GaN(0001) with 75 % F coverage relative to top-layer Ga, reaction GaBr* + F* + HBr(g) → GaBr2* + HF(g) at a top Ga atom (originally bonded to 3 N and 3 F), 1.40 nm² supercell by rev-vdW-DF2//r2SCAN+rVV10 (remark: not checked against measurements; a state may be metastable; the polar slab has an unscreened field) => reaction energy of the ligand's uptake -0.57 eV
fluorinated (-111)-oriented slab of monoclinic HfO2 with 18.3 × 10¹⁴ fluorine atoms per cm², reaction Hf* + F* + H(Me2amd)(g) → Hf(Me2amd)* + HF(g) (Me2amd = N,N'-dimethylacetamidinate) at a top Hf atom (originally bonded to 6 F; already out on the surface, 6.3 Å from its lattice site), 1.31 nm² cell of a rebuilt version of the surface by RPBE//r2SCAN+rVV10 (remark: not checked against measurements; the surface has many rebuilt forms, and lower ones may exist; the surface is metastable, as it has a lower form) => reaction energy of the ligand's uptake 1.42 eV